## theta-Al2O3 (space group C2/m), S on O's site next to a vacancy of O, in the lowest form on its migration path
DFT (PBEsol) results
remark: a rival form or path lies close; not checked against measurements
lowest diagonal component of the elastic dipole tensor in its principal axes, for charge state +2 and a Fermi level at the valence band edge (positive if it swells the crystal): 12.0 eV
middle principal elastic dipole moment at charge +2, Fermi level at VBM (sign convention: positive expands the crystal): 18.0 eV
most positive principal value of the elastic dipole tensor for charge state +2, Fermi level pinned at the VBM (positive for an expansive defect): 28.9 eV

## wurtzite gallium mononitride (space group P63mc), lithium–lithium defect pair (Li_i–Li_Ga), global-minimum configuration found for each charge state
r2SCAN meta-GGA results
remark: not checked against measurements
lowest diagonal component of the elastic dipole tensor in its principal axes, for charge state +1 and a Fermi level at the valence band edge (positive if it swells the crystal): 3.2 eV
middle principal elastic dipole moment at charge +1, Fermi level at VBM (sign convention: positive expands the crystal): 7.4 eV
most positive principal value of the elastic dipole tensor for charge state +1, Fermi level pinned at the VBM (positive for an expansive defect): 9.7 eV

## monoclinic hafnium dioxide (space group P21/c), scandium–niobium defect pair (Sc_Hf–Nb_Hf), global-minimum configuration found for each charge state
DD-r²SCAN results
remark: the supercell may bias an open shell's anisotropy; not checked against measurements
lowest diagonal component of the elastic dipole tensor in its principal axes, for charge state -1 and a Fermi level at the valence band edge (positive if it swells the crystal): -4.0 eV
middle principal elastic dipole moment at charge -1, Fermi level at VBM (sign convention: positive expands the crystal): -1.3 eV
most positive principal value of the elastic dipole tensor for charge state -1, Fermi level pinned at the VBM (positive for an expansive defect): 2.6 eV

## 4H-SiC (space group P63mc), N on C's site next to interstitial N, in its lowest form at each charge
r2SCAN meta-GGA results
remark: not checked against measurements
lowest diagonal component of the elastic dipole tensor in its principal axes, for charge state +1 and a Fermi level at the valence band edge (positive if it swells the crystal): 2.6 eV
middle principal elastic dipole moment at charge +1, Fermi level at VBM (sign convention: positive expands the crystal): 5.8 eV
most positive principal value of the elastic dipole tensor for charge state +1, Fermi level pinned at the VBM (positive for an expansive defect): 27.6 eV

## elemental silicon-I, tin–sulfur defect pair (Sn_Si–S_Si), global-minimum configuration found for each charge state
DD-r²SCAN results
lowest diagonal component of the elastic dipole tensor in its principal axes, for charge state +2 and a Fermi level at the valence band edge (positive if it swells the crystal): 6.8 eV
middle principal elastic dipole moment at charge +2, Fermi level at VBM (sign convention: positive expands the crystal): 7.1 eV
most positive principal value of the elastic dipole tensor for charge state +2, Fermi level pinned at the VBM (positive for an expansive defect): 7.1 eV

## low quartz (silicon(IV) oxide), nitrogen–aluminum defect pair (N_O–Al_Si), global-minimum configuration found for each charge state
r2SCAN meta-GGA results
remark: the supercell may bias an open shell's anisotropy; depends on the cell's size; not checked against measurements
lowest diagonal component of the elastic dipole tensor in its principal axes, for charge state +1 and a Fermi level at the valence band edge (positive if it swells the crystal): -20.4 eV
middle principal elastic dipole moment at charge +1, Fermi level at VBM (sign convention: positive expands the crystal): 6.7 eV
most positive principal value of the elastic dipole tensor for charge state +1, Fermi level pinned at the VBM (positive for an expansive defect): 10.4 eV